free-standing (111) slab of polar orthorhombic (Pca21) ZrO2 with 6 cation layers, polarization along c, 1 OH⁻ added on the face P points toward and 1 H⁺ on the face it points away from, 2 Al replacing Zr with 1 O vacancy per 46 Å² cell, dopants in the first cation layer of the face P points away from | LDA on r²SCAN+rVV10 geometries (remark: not checked against measurements; includes a lasting rearrangement of the host) | dopant solution energy with corundum Al2O3 and monoclinic ZrO2 as reservoirs 0.755 eV per Al